When tetragonal neodymium(III) arsenate (I41/amd) is calculated with HSE (remark: 4f levels left out), the calculated bandgap is 6.11 eV. When orthorhombic CuGePSe (Pca21) is calculated with r2SCAN+rVV10, the calculated bandgap is 0.45 eV. We ran HSE on α-phosphorus sesquisulfide and found that its calculated bandgap is 3.35 eV. When BiGaO3 (R3c) is calculated with HSE, the calculated bandgap is 4.29 eV. We ran r2SCANh on monoclinic Ca8Ti15SnO40 (Cm) and found that its calculated bandgap is 4.31 eV. We ran HSE on LiCa2Ge2 (C2/m) and found that its calculated bandgap is 0.00 eV. We ran r²SCAN on ScSeF (Cmcm) and found that its calculated bandgap is 1.74 eV. We ran r²SCAN on BaNiF6 (R-3m) and found that its calculated bandgap is 2.15 eV. We ran HSE on Nb3GaN (Cmcm) and found that its calculated bandgap is 0.00 eV. When rhombohedral Ba6Mo3SeO18 (R3) is calculated with HSE, the calculated bandgap is 4.32 eV. We ran HSE on orthorhombic Sr5Sb2O2 (Ima2) and found that its calculated bandgap is 1.98 eV. When tetragonal Al2SeS2 (I41md) is calculated with G0W0 with spin-orbit coupling, the calculated bandgap is 4.68 eV.